Computed values

(111) cleavage with Cr replacing Cu atoms at the fracture plane in Cu (Fm-3m) (Cr areal density 4.52 nm⁻², i.e. 1 per 4 in-plane primitive cells, uncharged cell, interlayer spacing 2.06 Å at the cut) was studied in r2SCAN+rVV10 on r2SCAN geometries (remark: not checked against measurements), where its relaxed work of separation (both faces together) equals 3.66 J/m².
Cleavage through a sheet of interstitial H in the (0001) plane of Co (P63/mmc) (4.78 H per nm² or 1 per 4 primitive cells of the plane, neutral cell, cut between atomic planes 1.98 Å apart) was studied in r2SCAN on rescaled PBEsol geometries (remark: not checked against measurements), where its relaxed work of separation (both faces together) equals 3.87 J/m².
Within PBEsol on rescaled r2SCAN geometries, (111) cleavage with Ir replacing Al atoms at the fracture plane in Al (Fm-3m) (Ir areal density 3.63 nm⁻², i.e. 1 per 4 in-plane primitive cells, uncharged cell, interlayer spacing 2.30 Å at the cut) (remark: not checked against measurements) is found to have a relaxed work of separation (both faces together) of 2.13 J/m².
(111) cleavage of Ru (Fm-3m) (cleaved between atomic layers spaced 2.19 Å apart) was studied in r2SCAN+rVV10 on r2SCAN geometries (remark: not checked against measurements), where its relaxed work of separation (both faces together, in the 1×1 cell) equals 5.92 J/m², its rigid work of separation (both faces together, unrelaxed) equals 6.17 J/m² and its peak traction (in rigid separation, estimated at r2SCAN's peak opening) equals 41.0 GPa.